{"formula": "Cd0.25Mg0.75S/Cd0.0625Mg0.9375S0.9375Te0.0625 on GaAs(001)", "xc": "HSE06 + SOC", "CBM of Cd0.0625Mg0.9375S0.9375Te0.0625 relative to Cd0.25Mg0.75S [eV]": 0.268, "VBM of Cd0.25Mg0.75S relative to Cd0.0625Mg0.9375S0.9375Te0.0625 [eV]": -0.489, "calculated bandgap of Cd0.25Mg0.75S [eV]": 3.705, "calculated bandgap of Cd0.0625Mg0.9375S0.9375Te0.0625 [eV]": 3.484}
{"formula": "Pna21 BeSiN2(010)/Pnma Sr2Ge(100) heterointerface", "xc": "r2SCAN+rVV10 with HSE06 band edges", "VBM of BeSiN2 relative to Sr2Ge [eV]": -3.32, "CBM of BeSiN2 relative to Sr2Ge [eV]": 2.40}